* the (30-32)[1-210] symmetric tilt grain boundary in hcp Zr: r2SCAN meta-GGA (remark: a lower structure may exist; may depend on the cell's size) shortest Zr-Zr contact 2.86 Å